Compound	System	Method	Remark	Relaxation volume in charge state 0 [Å³]
diamond (carbon)	point defect Hf$_{i}$, in the lowest form on its migration path	HSE06	a rival form or path lies close; the same calculation in r2SCAN missed its lab check	26.1